r2SCAN+rVV10 gives tetragonal CsPb2Br5 (space group I4/mcm) a static ε_r of 33.3.